DFT results

Compound & Symmetry & Theory & Result \\
\hline
Sr3In2Ga3 & Cmcm, orthorhombic & DFT-r2SCAN & second-order elastic constant C44 28.9 GPa; second-order elastic constant C55 36.9 GPa; second-order elastic constant C66 32.5 GPa \\
MoRh4Ir & Cmmm, orthorhombic & DFT-r2SCAN & second-order elastic constant C11 459 GPa; second-order elastic constant C12 211 GPa; second-order elastic constant C13 214 GPa; second-order elastic constant C22 465 GPa; second-order elastic constant C23 200 GPa; second-order elastic constant C33 465 GPa \\
Ca2LuRuO6 & P21/c & DFT-r2SCAN & second-order elastic constant C44 83.6 GPa; second-order elastic constant C55 66.8 GPa; second-order elastic constant C66 102 GPa; second-order elastic constant C15 -1.7 GPa; second-order elastic constant C25 8.5 GPa; second-order elastic constant C35 -8.4 GPa \\
ScSe3 & Cmcm, orthorhombic & r2SCAN+rVV10 & second-order elastic constant C11 155 GPa; second-order elastic constant C12 13.7 GPa; second-order elastic constant C13 90.3 GPa; second-order elastic constant C22 71.7 GPa; second-order elastic constant C23 13.7 GPa; second-order elastic constant C33 155 GPa \\
Cu4In3AlSe8 & P1, triclinic & DFT-r2SCAN & second-order elastic constant C44 22.5 GPa; second-order elastic constant C55 35.0 GPa; second-order elastic constant C66 35.3 GPa; second-order elastic constant C14 -0.4 GPa; second-order elastic constant C15 0.2 GPa; second-order elastic constant C16 0.1 GPa \\
HfZr3Pd2 & P4mm, tetragonal & DFT-r2SCAN & second-order elastic constant C11 216 GPa; second-order elastic constant C12 87.6 GPa; second-order elastic constant C13 110 GPa; second-order elastic constant C33 158 GPa; second-order elastic constant C44 65.4 GPa; second-order elastic constant C66 49.5 GPa \\
NpI3 & Cmcm & r2SCAN+rVV10 & second-order elastic constant C44 6.5 GPa; second-order elastic constant C55 21.9 GPa; second-order elastic constant C66 10.4 GPa \\
BaSrZrSnO6 & F-43m, cubic & DFT-r2SCAN & second-order elastic constant C11 314 GPa; second-order elastic constant C12 90.6 GPa; second-order elastic constant C44 90.8 GPa \\
Zr3CAs & Cmcm, orthorhombic & DFT-r2SCAN & second-order elastic constant C44 81.9 GPa; second-order elastic constant C55 118 GPa; second-order elastic constant C66 130 GPa \\
Y4SbPSe2 & P2/m, monoclinic & r2SCAN+rVV10 & second-order elastic constant C11 139 GPa; second-order elastic constant C12 39.3 GPa; second-order elastic constant C13 55.1 GPa; second-order elastic constant C22 145 GPa; second-order elastic constant C23 57.4 GPa; second-order elastic constant C33 128 GPa \\
Mg2FeNbO6 & R3 & r2SCAN+U & second-order elastic constant C11 311 GPa; second-order elastic constant C12 130 GPa; second-order elastic constant C13 98.9 GPa; second-order elastic constant C33 274 GPa; second-order elastic constant C44 75.2 GPa; second-order elastic constant C14 17.1 GPa \\
ZrNi2Cu & Pmmn & DFT-r2SCAN & second-order elastic constant C44 53.7 GPa; second-order elastic constant C55 39.3 GPa; second-order elastic constant C66 54.6 GPa \\
Ce2Te4O11Cl2 & P-1, triclinic & DFT-r2SCAN & second-order elastic constant C45 -2.7 GPa; second-order elastic constant C46 2.3 GPa; second-order elastic constant C56 2.4 GPa \\
Ta2CuGa3 & P63/mmc, hexagonal & DFT-r2SCAN & second-order elastic constant C11 319 GPa; second-order elastic constant C12 104 GPa; second-order elastic constant C13 107 GPa; second-order elastic constant C33 373 GPa; second-order elastic constant C44 108 GPa \\
Ba(SCN)2 (barium thiocyanate) & C2/c, monoclinic & DFT-r2SCAN & second-order elastic constant C46 1.6 GPa \\
Bi2MoSbO8 & Cmmm, orthorhombic & r2SCAN+U & second-order elastic constant C11 331 GPa; second-order elastic constant C12 27.7 GPa; second-order elastic constant C13 148 GPa; second-order elastic constant C22 284 GPa; second-order elastic constant C23 71.2 GPa; second-order elastic constant C33 319 GPa \\
Mg3AgBi & P21/m, monoclinic & DFT-r2SCAN & second-order elastic constant C46 -0.5 GPa \\
Mg2InWO6 & P1, triclinic & r2SCAN+U & second-order elastic constant C24 -6.1 GPa; second-order elastic constant C25 -1.8 GPa; second-order elastic constant C26 -3.0 GPa; second-order elastic constant C34 0.4 GPa; second-order elastic constant C35 -1.7 GPa; second-order elastic constant C36 0.8 GPa \\
CaPd2Sn & Pmmn, orthorhombic & DFT-r2SCAN & second-order elastic constant C11 158 GPa; second-order elastic constant C12 40.3 GPa; second-order elastic constant C13 25.9 GPa; second-order elastic constant C22 68.3 GPa; second-order elastic constant C23 27.2 GPa; second-order elastic constant C33 66.1 GPa \\
WFe2Pt & I-4m2, tetragonal & DFT-r2SCAN & second-order elastic constant C11 284 GPa; second-order elastic constant C12 230 GPa; second-order elastic constant C13 182 GPa; second-order elastic constant C33 373 GPa; second-order elastic constant C44 105 GPa; second-order elastic constant C66 188 GPa \\
CaY2Au & Cmcm, orthorhombic & DFT-r2SCAN & second-order elastic constant C44 3.9 GPa; second-order elastic constant C55 28.5 GPa; second-order elastic constant C66 25.4 GPa \\
Ca2IrGe2 & C2/m, monoclinic & DFT-r2SCAN & second-order elastic constant C46 1.8 GPa \\
Ca2IrAu3Ga4 & P-4m2, tetragonal & DFT-r2SCAN & second-order elastic constant C11 125 GPa; second-order elastic constant C12 81.4 GPa; second-order elastic constant C13 84.5 GPa; second-order elastic constant C33 153 GPa; second-order elastic constant C44 42.4 GPa; second-order elastic constant C66 47.5 GPa \\
MnZrS4 & P2/m, monoclinic & r2SCAN+rVV10 & second-order elastic constant C11 129 GPa; second-order elastic constant C12 23.2 GPa; second-order elastic constant C13 11.8 GPa; second-order elastic constant C22 145 GPa; second-order elastic constant C23 11.2 GPa; second-order elastic constant C33 35.5 GPa \\